r²SCAN run on rhombohedral KHf4CN4 (R-3m) finished: 5d-projected local density of states at the Fermi level per eV per hafnium atom = 0.16, 2p-projected local density of states at the Fermi level per eV per carbon atom = 0.072, 2p-projected local density of states at the Fermi level per eV per nitrogen atom = 0.043
r²SCAN run on rhombohedral MgIn(BO3)2 (R-3) finished: μ_0M = 0.12 T, spin polarization at the Fermi level = -100 %